Calculated properties

At the r2SCAN on HSE06 geometries level, a Nb-for-Ga substitution in wurtzite gallium nitride (space group P6₃mc) (charge +1, spin 1/2, about C1 symmetry, nucleus: Nb with 4 N at 1.98 to 2.05 Å, part of the defect and with the most spin) (remark: not checked against measurements) shows a quadrupole coupling eQVzz/h of ⁹³Nb of -61.9 MHz. At the ωB97M-V/SMD//B3LYP-D4 level, the aqueous cleavage of the Si-Si bond of SiF3-SiH2BH3⁻ (a cluster model of boron-doped silicon) by F⁻ (3 further explicit waters, etchant at 1 mol/L, associative path) (remark: this method missed its lab check; no saddle was found, so a constrained structure stands in for it; continuum solvation is poor at so high a charge) shows an electronic energy of the first transition state relative to the separated reactants (Si-F forms) of -22.3 kJ/mol. At the HSE06-D3(BJ)//r2SCAN+rVV10 level, the reaction O-H* + SiH3Me → O-SiH2Me* + H2 (first ligand exchange) on α-cristobalite SiO2(101) with 4.9 single silanols per nm² (1.63 nm² cell) (remark: r2SCAN+rVV10 missed its lab check on barriers) shows an activation barrier (from the adsorbed state) of 1.66 eV, a transition-state energy (relative to the separated reactants) of 1.29 eV, a reverse barrier (from the adsorbed products) of 2.26 eV and an overall barrier (largest rise from any state to a later one, desorption included) of 1.66 eV. According to PBEsol on rescaled r2SCAN geometries, brittle cleavage parallel to the (111) crystallographic plane of BeTe (beryllium telluride) (space group F4̄3m) (cleaved between atomic layers 2.45 Å apart, one surface Be-terminated and the other Te-terminated) (remark: not checked against measurements; may depend on the slab's thickness) has a relaxed work of separation (both faces together, in the 1×1 cell) of 2.38 J/m² and a rigid work of separation (both faces together, unrelaxed) of 2.57 J/m². At the PBEsol (partly with r2SCAN force constants) + T-matrix and Boltzmann transport level, interstitial P in bixbyite In2O3 (space group Ia-3) (charge +5, no free-carrier scattering, 1e20 defects/cm³) (remark: the same calculation in r2SCAN missed its lab check on dopants that give free carriers; the defect's scattering is probably a little low; rough, as an atom is too loosely held to be harmonic) shows a lattice thermal conductivity at 200 K of 5.01 W/(m K), a lattice thermal conductivity at 400 K of 3.80 W/(m K) and a lattice thermal conductivity at 600 K of 3.18 W/(m K). According to r2SCAN ΔSCF on r2SCAN+rVV10 geometries, a C atom (bonded to H and 2 O) of intact adsorbed HCOOH on pristine Cu₂O(111) (adsorbed at an areal density of 0.81/nm²) (remark: not checked against measurements; another termination may be more stable; the surface is metastable, as it has a lower form; partly dissociated, with a bond stretched by over 18%; includes a rearrangement of the slab) has an initial-state part of the C 1s shift (relative to C bonded to H and 2 O in gaseous HCOOH) of 0.75 eV. At the HSE06 ΔSCF on r2SCAN geometries level, an In atom (with a share of the trapped electrons; neighbours O at 2.04, 2.10, 2.12, 2.24 and 2.37 Å; nearest metal Ga at 3.12 Å; 2.25 Å from the defect) at an O vacancy (charge 0; the missing O was bonded to 2 In and 2 Ga; nearest metals Ga at 1.7 Å, In at 2.3 Å, Ga at 2.4 Å, In at 2.5 Å and Ga at 3.5 Å) in amorphous In-Ga-O with In:Ga = 3:1 (remark: not checked against measurements; a learned potential made the glass; the structure isn't a minimum in HSE06; it may ionize in a larger cell) shows a core-level In 3d binding-energy shift (relative to its element's mean in the defect-free film) of -0.31 eV. At the PBEsol on HSE06 geometries level, interstitial O (charge 0; 1.8 Å into the amorphous HfO2 from the interface; nearest its centre are O at 0.0 Å, Hf at 2.1 Å and Hf at 2.2 Å) in a stack of all-amorphous HfO₂-on-SiO₂ stack (remark: atoms' shifts narrowly missed their lab check; one small model of the interface; includes a wider rearrangement of the stack; atoms move off their sites) shows an initial-state Hf 4f binding-energy shift caused by the defect (one atom 2.1 Å from the defect's centre) of 0.21 eV, an initial-state Hf 4f binding-energy shift caused by the defect (mean over 2 atoms 2.2 Å from the defect's centre) of 0.07 eV, an initial-state Hf 4f binding-energy shift caused by the defect (one atom 2.3 Å from the defect's centre) of 0.08 eV, an initial-state O 1s binding-energy shift caused by the defect (one atom 2.4 Å from the defect's centre) of 0.04 eV, an initial-state O 1s binding-energy shift caused by the defect (one atom 2.5 Å from the defect's centre) of 0.18 eV and an initial-state O 1s binding-energy shift caused by the defect (one atom 2.6 Å from the defect's centre) of 0.52 eV. At the r²SCAN level, an extra K atom in amorphous Pd80Si20 (relaxed from the largest voids, mean over sites) (remark: this method missed its lab check; a learned potential made the glass; single hops understate the barrier to diffusion) shows a barrier of the easiest single hop of 1.29 eV. At the DD-RSH-CAM level, a Nb-for-Si substitution in β-silicon nitride (remark: less sure for a partly filled d or f shell; this method missed its lab check) shows a transition level above valence band (-2/-4) of 6.09 eV and a transition level below conduction band (-2/-4) of 0.78 eV. According to LAK on r2SCAN geometries, a Ga atom (bonded to 5 O at 1.82 to 2.22 Å) in amorphous Ga-Zn-O with Ga:Zn = 2:1 (defect-free, melt-quenched sample 3) (remark: such values missed their lab check; a learned potential made the glass) has a quadrupole coupling C_Q of ⁷¹Ga of -19.1 MHz. At the harmonic transition-state theory on r2SCAN+rVV10//rev-vdW-DF2 level, the reaction Ir(C2H4)(Cp)* → Ir(C2H4)* + (Cp)* on Ir(111) (remark: the same calculation in rev-vdW-DF2 missed its lab check on barriers) shows a log10 of the backward rate constant in s⁻¹ (300 °C, per site at unit coverages) of 5.8.